Simulation summary

When a Ga atom (bonded to 4 O; 2.45 Å from the defect) at interstitial H (charge -1; as a hydroxyl; nearest metals Ga at 2.5 Å, Zn at 2.8 Å, In at 2.9 Å, Ga at 3.0 Å and Zn at 3.3 Å) in amorphous phase of In-Ga-Zn-O with 1:1:2 cation stoichiometry is calculated with DFT-r2SCAN (remark: such values missed their lab check; a learned potential made the glass; metals trap two of the electrons, and in HSE06 such forms are almost never as stable as charge +1; includes a lasting rearrangement of the glass), the C_Q(⁷¹Ga) is -16.1 MHz and the asymmetry parameter η of the electric field gradient tensor is 0.35. We ran ωB97M-V without VV10//ωB97X-D3(BJ) on gaseous SnClI3 (name: chlorotriiodotin) and found that its molecular dipole moment is 1.10 D. When the gas-phase silylation Ir(EtCp)(cod) + SiH4 → Ir(SiH3)(cod) + EtCpH (EtCpH: 1-ethylcyclopentadiene, cod: 1,5-cyclooctadiene) is calculated with PW6B95-D3(BJ)//ωB97X-D3(BJ) (remark: not checked against measurements), the H(TS) − ΣH(isolated starting reactants) at 298 K for step 2 of 2 on the singlet path is 127.3 kJ/mol. We ran ωB97M-V/SMD//B3LYP-D4 with 12 explicit outer waters on the acid–base equilibrium [V(H2O)6]³⁺ ⇌ H⁺ + [V(OH)(H2O)5]²⁺ in aqueous medium (remark: this method missed its lab check; the method's mean absolute error on like measurements is 1.6 log units) and found that its acid dissociation constant (pKa) at 25 °C is 3.6 and its standard Gibbs free energy change for the reaction at 25 °C is 20.7 kJ/mol.